First-principles data

Q: What does r²SCAN give for Sc6Rh5Ge [Immm]?
A: The Ge 4p electron count per atom (filled states) is 3.2 and the occupied Ge 4p band center relative to the Fermi level is -3.16 eV.

Q: What does r²SCAN give for cubic Ga1 Hf1 Ru2 [Fm-3m]?
A: The Ga 4p electron count per atom (filled states) is 2.1 and the occupied Ga 4p band center relative to the Fermi level is -3.20 eV.

Task: estimate the r²SCAN result for Fe2NiRuP2 [Pmc21].
Answer: Fe 3d electron count per atom (filled states) 6.9, occupied Fe 3d band center relative to the Fermi level -2.60 eV, Ni 3d electron count per atom (filled states) 8.8, occupied Ni 3d band center relative to the Fermi level -2.86 eV, Ru 4d electron count per atom (filled states) 7.4 and occupied Ru 4d band center relative to the Fermi level -2.98 eV

Task: estimate the r²SCAN result for trigonal Ba2 Ga7 Mg12 [P-3].
Answer: Ba 5p electron count per atom (filled states) 6.0, occupied Ba 5p band center relative to the Fermi level -13.62 eV, Ga 4s electron count per atom (filled states) 1.7, occupied Ga 4s band center relative to the Fermi level -6.14 eV, Ga 4p electron count per atom (filled states) 3.6 and occupied Ga 4p band center relative to the Fermi level -1.82 eV

Q: What does r²SCAN give for MnPt12Ga3 [P4/mmm]?
A: The Ga 4p electron count per atom (filled states) is 2.1 and the occupied Ga 4p band center relative to the Fermi level is -5.01 eV.

Q: What does r²SCAN give for orthorhombic Al9 Co3 Nd2 [Cmcm]?
A: The Nd 5d electron count per atom (filled states) is 2.7, the occupied Nd 5d band center relative to the Fermi level is -2.26 eV, the Co 3d electron count per atom (filled states) is 8.0, the occupied Co 3d band center relative to the Fermi level is -1.35 eV, the Al 3p electron count per atom (filled states) is 2.1 and the occupied Al 3p band center relative to the Fermi level is -3.15 eV.

Q: What does r²SCAN give for orthorhombic P4 Rh4 Y3 [Immm]?
A: The Y 4d electron count per atom (filled states) is 2.2, the Rh 4d electron count per atom (filled states) is 8.3, the occupied Rh 4d band center relative to the Fermi level is -2.97 eV, the P 3p electron count per atom (filled states) is 3.6 and the occupied P 3p band center relative to the Fermi level is -4.37 eV.

Q: What does r²SCAN give for tetragonal Ag1 Cu1 Y2 [P4/mmm]?
A: The Y 4d electron count per atom (filled states) is 2.2, the occupied Y 4d band center relative to the Fermi level is -1.85 eV, the Cu 3d electron count per atom (filled states) is 9.7, the occupied Cu 3d band center relative to the Fermi level is -2.96 eV, the Ag 4d electron count per atom (filled states) is 9.7 and the occupied Ag 4d band center relative to the Fermi level is -5.40 eV.

Task: estimate the r²SCAN result for monoclinic Rh1 Sr2 Zn2 [C2/m].
Answer: Rh 4d electron count per atom (filled states) 9.0, occupied Rh 4d band center relative to the Fermi level -1.89 eV, Zn 3d electron count per atom (filled states) 10 and occupied Zn 3d band center relative to the Fermi level -7.23 eV

Task: estimate the r²SCAN result for hexagonal Al2 Pt1 Rh1 Ti2 [P-6m2].
Answer: Al 3p electron count per atom (filled states) 2.4 and occupied Al 3p band center relative to the Fermi level -3.48 eV

Q: What does r²SCAN give for tetragonal C7 Cs3 Cu2 N7 S7 Sr1 [I-42m]?
A: The Cs 5p electron count per atom (filled states) is 6.0, the occupied Cs 5p band centre relative to the VBM is -8.20 eV, the Cu 3d electron count per atom (filled states) is 9.8, the occupied Cu 3d band centre relative to the VBM is -1.15 eV, the C 2p electron count per atom (filled states) is 2.2 and the occupied C 2p band centre relative to the VBM is -4.91 eV.

Task: estimate the r²SCAN result for tetragonal Eu1 Sr2 Tl3 [P4/mmm].
Answer: Tl 6p electron count per atom (filled states) 2.4 and occupied Tl 6p band center relative to the Fermi level -1.27 eV